Relaxed structures from a DFT study of these cases:
- solid Ti(C12H21Si)2 (C12H21Si has SMILES Cc1c(C)c([Si](C)(C)C)[c-](C)c1C); molecular crystal
- gaseous Ti(C12H21Si)2 (C12H21Si has SMILES Cc1c(C)c([Si](C)(C)C)[c-](C)c1C)

They can include metastable forms, forms that only their symmetry keeps from distorting, and reference structures, such as a clean host or a free molecule. Many lattices were held, and may come from another functional.

The crystal (Ti(C12H21Si)2, net moment 4 μB), relaxed in rev-vdW-DF2 with the lattice free:
{"group": "Cmce", "cell": {"a": 13.992, "b": 11.144, "c": 15.984}, "sites": [["C", "8f", 0, 0.001, 0.3318], ["C", "8f", 0, 0.0232, 0.8574], ["C", "16g", 0.0513, 0.1814, 0.9434], ["C", "16g", 0.0829, 0.0845, 0.8913], ["C", "16g", 0.1086, 0.188, 0.2306], ["C", "16g", 0.115, 0.2297, 0.4865], ["C", "16g", 0.1864, 0.0549, 0.8756], ["H", "8f", 0, 0.0619, 0.3862], ["H", "16g", 0.0637, 0.0571, 0.664], ["H", "16g", 0.0751, 0.174, 0.5314], ["H", "16g", 0.0958, 0.2392, 0.7759], ["H", "16g", 0.1229, 0.2291, 0.1692], ["H", "16g", 0.1488, 0.168, 0.4409], ["H", "16g", 0.1733, 0.1396, 0.2505], ["H", "16g", 0.1734, 0.2263, 0.0212], ["H", "16g", 0.2, 0.0424, 0.1246], ["H", "16g", 0.2111, 0.0903, 0.8146], ["H", "16g", 0.2327, 0.0951, 0.9238], ["Si", "8f", 0, 0.0883, 0.2304], ["Ti", "4a", 0, 0, 0]]}

A free molecule (24 C, 42 H, 2 Si and 1 Ti atoms, net moment 2 μB), relaxed in rev-vdW-DF2:
69
pbc="F F F"
H 3.425 -0.937 0.768
H 3.547 -0.793 2.532
H 3.404 0.665 1.532
H 0.421 2.757 2.328
H 1.241 2.043 3.729
H 2.117 2.248 2.2
H -0.421 -2.757 -2.328
H -1.241 -2.043 -3.729
H -2.117 -2.248 -2.2
H -3.425 0.937 -0.768
H -3.547 0.793 -2.532
H -3.404 -0.665 -1.532
H 0.712 -3.405 0.31
H 1.31 -3.644 1.964
H 2.339 -2.854 0.754
H -2.695 0.785 2.079
H -2.12 0.575 3.744
H -1.584 1.971 2.791
H 2.695 -0.785 -2.079
H 2.12 -0.575 -3.744
H 1.584 -1.971 -2.791
H -0.712 3.405 -0.31
H -1.31 3.644 -1.964
H -2.339 2.854 -0.754
H -1.799 -3.627 -0.234
H -2.845 -4.54 0.876
H -1.081 -4.63 1.051
H -3.799 -1.165 0.805
H -4.487 -2.52 1.729
H -4.005 -1.033 2.569
H -0.99 -3.678 3.953
H -2.757 -3.909 3.951
H -2.055 -2.368 4.506
H 3.799 1.165 -0.805
H 4.487 2.52 -1.729
H 4.005 1.033 -2.569
H 1.799 3.627 0.234
H 2.845 4.54 -0.876
H 1.081 4.63 -1.051
H 2.055 2.368 -4.506
H 2.757 3.909 -3.951
H 0.99 3.678 -3.953
C 3.053 -0.372 1.637
C 1.141 1.981 2.63
C -1.141 -1.981 -2.63
C -3.053 0.372 -1.637
C 1.302 -2.938 1.112
C -1.817 0.898 2.731
C 1.817 -0.898 -2.731
C -1.302 2.938 -1.112
C -1.914 -3.953 0.811
C -3.73 -1.718 1.754
C -1.954 -3.177 3.765
C 3.73 1.718 -1.754
C 1.914 3.953 -0.811
C 1.954 3.177 -3.765
C 1.561 -0.444 1.763
C 0.704 0.609 2.207
C -0.704 -0.609 -2.207
C -1.561 0.444 -1.763
C 0.759 -1.596 1.518
C -0.631 0.114 2.24
C 0.631 -0.114 -2.24
C -0.759 1.596 -1.518
C -0.625 -1.271 1.809
C 0.625 1.271 -1.809
Si -2.029 -2.496 2.006
Si 2.029 2.496 -2.006
Ti 0 0 0

A free molecule (24 C, 42 H, 2 Si and 1 Ti atoms, net moment 2 μB), relaxed in rev-vdW-DF2:
69
pbc="F F F"
H 3.616 -0.57 -1.622
H 3.82 1.013 -2.393
H 2.546 -0.086 -2.955
H -0.534 2.223 -2.891
H 1.08 2.883 -3.225
H 0.744 1.167 -3.526
H 2.196 -4.059 -0.205
H 2.818 -2.638 0.655
H 2.78 -2.658 -1.12
H -0.034 -1.956 3.153
H 0.38 -3.601 2.621
H 1.588 -2.305 2.528
H 3.07 -0.216 2.012
H 4.133 1.068 1.405
H 3.934 -0.428 0.477
H -1.379 2.982 0.732
H -0.469 4.164 -0.222
H -1.461 2.943 -1.041
H 0.192 -1.36 -3.372
H -0.047 -3.11 -3.204
H 1.53 -2.394 -2.832
H -3.28 -2.001 1.262
H -2.114 -1.724 2.572
H -2.63 -0.379 1.537
H 2.039 0.386 3.936
H 1.863 1.867 4.901
H 3.139 1.764 3.667
H -0.908 0.574 3.317
H -1.021 2.052 4.302
H -1.673 2.036 2.651
H 0.819 4.427 3.861
H 0.212 4.605 2.198
H 1.959 4.46 2.491
H -3.368 -0.461 -4.115
H -2.016 -1.609 -4.211
H -1.726 0.071 -3.687
H -3.132 1.069 -0.933
H -4.58 0.494 -1.792
H -4.256 -0.062 -0.138
H -3.441 -3.618 -2.358
H -4.872 -2.559 -2.447
H -4.238 -3.076 -0.865
C 3.067 0.278 -2.056
C 0.541 1.999 -2.835
C 2.227 -2.954 -0.218
C 0.518 -2.528 2.392
C 3.397 0.302 1.099
C -0.786 3.105 -0.187
C 0.446 -2.231 -2.751
C -2.364 -1.451 1.538
C 2.099 1.485 3.894
C -0.845 1.674 3.281
C 0.97 4.102 2.818
C -2.43 -0.774 -3.627
C -3.779 0.191 -1.096
C -3.948 -2.763 -1.881
C 2.119 0.902 -1.076
C 0.973 1.679 -1.436
C 0.84 -2.385 -0.188
C 0.061 -2.205 1.001
C 2.254 0.921 0.348
C 0.403 2.187 -0.235
C 0.027 -2.057 -1.319
C -1.236 -1.779 0.598
C 1.182 1.724 0.901
C -1.285 -1.662 -0.846
Si 0.862 2.222 2.678
Si -2.814 -1.252 -1.844
Ti 0.224 -0.113 -0.076

A free molecule (24 C, 42 H, 2 Si and 1 Ti atoms, net moment 2 μB), relaxed in rev-vdW-DF2:
69
pbc="F F F"
H -3.545 -0.835 -1.63
H -4.122 -2.022 -0.447
H -2.711 -2.394 -1.456
H -0.116 -3.49 1.159
H -1.845 -3.794 1.428
H -1.23 -3.572 -0.222
H -1.391 1.477 -4.139
H -2.178 1.926 -2.614
H -2.321 0.269 -3.236
H 0.729 3.574 -0.694
H 0.562 3.681 -2.461
H -0.86 3.359 -1.45
H -2.798 2.381 0.022
H -4.128 1.549 0.849
H -3.727 1.129 -0.824
H 0.854 -0.46 3.228
H -0.343 -1.595 3.872
H 0.788 -2.124 2.612
H -0.248 -2.665 -2.472
H 0.325 -1.96 -3.995
H -1.313 -1.609 -3.42
H 3.713 1.298 -0.902
H 2.657 2.626 -0.381
H 2.777 1.147 0.591
H -1.737 3.85 1.382
H -1.769 4.262 3.109
H -3.099 3.317 2.402
H 1.057 2.791 1.798
H 0.965 3.237 3.519
H 1.472 1.601 3.053
H -1.318 2.326 5.299
H -0.904 0.623 4.995
H -2.558 1.198 4.695
H 2.993 -4.209 -1.414
H 1.882 -3.695 -2.702
H 1.327 -3.739 -1.008
H 2.752 -1.762 1.115
H 4.213 -2.561 0.49
H 4.129 -0.788 0.544
H 3.847 -1.517 -3.662
H 5.026 -2.185 -2.504
H 4.656 -0.443 -2.502
C -3.212 -1.587 -0.9
C -1.125 -3.218 0.815
C -1.631 1.117 -3.122
C 0.213 3.138 -1.562
C -3.289 1.406 0.145
C 0.171 -1.275 2.947
C -0.275 -1.757 -3.09
C 2.738 1.532 -0.444
C -2.01 3.471 2.379
C 0.782 2.421 2.799
C -1.494 1.474 4.622
C 2.182 -3.504 -1.661
C 3.541 -1.697 0.349
C 4.217 -1.446 -2.627
C -2.324 -1.001 0.156
C -1.378 -1.746 0.929
C -0.381 0.74 -2.384
C 0.463 1.665 -1.687
C -2.346 0.346 0.637
C -0.822 -0.862 1.897
C 0.242 -0.548 -2.363
C 1.61 0.945 -1.248
C -1.406 0.458 1.735
C 1.495 -0.445 -1.643
Si -1.042 1.922 2.845
Si 2.816 -1.748 -1.396
Ti -0.198 -0.001 -0.156
